Computed values

Within r2SCAN, Al₅CuNd₃ [No. 10] is found to have an atomic volume of 23 Å³/atom.